First-principles data

La3RuAl2O9 (space group P4/mmm) | MACE-MPA-0 (machine-learned potential) | atomic volume: 11.6 Å³ per atom
ZrTi$_2$N$_3$ (space group I4/mmm) | SevenNet-0 (machine-learned potential) | atomic volume: 10.7 Å³ per atom
NaSb (space group P4/mmm) | PET-MAD-S 1.6 (machine-learned potential) (remark: without LO-TO splitting) | highest optical phonon frequency at Γ: 184 cm^-1
3R-NbS2 (space group R3m) | GFN1-xTB (tight binding) | atomic volume: 15.9 Å³ per atom
IrNiCu (space group Fmm2) | DFT-LDA | density of states N(E) averaged over approximately E$_F$ ± 0.2 eV: 1.376 states/eV per atom | Fermi-surface average of v$_F$: 2.680 10⁵ m/s | spin polarisation of the electronic states near the Fermi level: -21.62 % | maximum site-projected spin moment: 0.470 Bohr magnetons
HfCo$_3$P$_2$ (space group P6/mmm) | GGA-PBE | magnetic moment per atom: 0.15 μ_B/atom
rutile WO$_2$ | r²SCAN | softest optical mode frequency at q = 0 (negative if unstable): 130.3 cm^-1
KSbS$_2$ (space group R$\bar{3}$m) | GGA-PBE | polycrystalline shear modulus in the Voigt-Reuss-Hill approximation: 23.98 GPa | E$_{Hill}$: 59.96 GPa | elastic stiffness constant C$_{11}$: 77.67 GPa | elastic stiffness constant C$_{12}$: 20.58 GPa | elastic stiffness constant C$_{13}$: 24.41 GPa
defect chalcopyrite ZnAl$_2$Se$_4$ | PET-OMAD-S (machine-learned potential) | elastic stiffness constant C$_{44}$: 37.48 GPa | Poisson's ratio (Voigt–Reuss–Hill average): 0.233 | longitudinal acoustic velocity (polycrystalline average): 4.185 km/s | aggregate shear-wave velocity V$_S$: 2.469 km/s | Debye temperature Θ$_D$ from the average sound velocity: 284.2 K
NaLiS2 (space group P63/mmc) | r²SCAN | enthalpy of formation: -1.07 eV atom⁻¹
LiMgP (space group Pnma) | PET-OMAD-S (machine-learned potential) | atomic volume: 17.9 Å³ per atom
312 MAX phase Ti$_3$C$_2$Sn | r²SCAN | atomic volume: 13.3 Å³ per atom